| formula | case | method | remark | solute segregation energy, referenced to a substitutional site in bulk Au (negative values favour segregation) [eV] |
|---|---|---|---|---|
| Bi segregated at the Σ7 (321)[-111] symmetric tilt grain boundary in fcc Au | substitutional at an Au site 2.6 Å from the GB plane, one solute per 0.95 nm² | DFT-r2SCAN | this method missed its lab check | -0.29 |